interface of Ga0.4375Al0.5625Sb with AlSb, coherently strained to (110)-oriented GaSb | HSE06 + SOC | CBO (AlSb − Ga0.4375Al0.5625Sb): 0.049 eV | VBO (Ga0.4375Al0.5625Sb − AlSb): 0.189 eV | theoretical bandgap of Ga0.4375Al0.5625Sb: 1.196 eV | theoretical bandgap of AlSb: 1.433 eV
interface of Ga0.25Al0.75N with Ga0.5625Al0.4375N, coherently strained to (0001)-oriented Ga0.5625Al0.4375N | HSE06 + SOC | CBO (Ga0.5625Al0.4375N − Ga0.25Al0.75N): -0.417 eV | theoretical bandgap of Ga0.25Al0.75N: 4.764 eV | theoretical bandgap of Ga0.5625Al0.4375N: 4.179 eV
interface of GaSb0.4375As0.5625 with Ga0.625In0.375As, coherently strained to (110)-oriented InP | HSE06 + SOC | CBO (Ga0.625In0.375As − GaSb0.4375As0.5625): -0.399 eV | VBO (GaSb0.4375As0.5625 − Ga0.625In0.375As): 0.322 eV | theoretical bandgap of GaSb0.4375As0.5625: 0.653 eV | theoretical bandgap of Ga0.625In0.375As: 0.575 eV
interface of Ga0.125Al0.875Sb with Ga0.4375Al0.5625Sb, coherently strained to (110)-oriented GaSb | HSE06 + SOC | CBO (Ga0.4375Al0.5625Sb − Ga0.125Al0.875Sb): -0.047 eV | VBO (Ga0.125Al0.875Sb − Ga0.4375Al0.5625Sb): -0.133 eV | theoretical bandgap of Ga0.125Al0.875Sb: 1.376 eV | theoretical bandgap of Ga0.4375Al0.5625Sb: 1.196 eV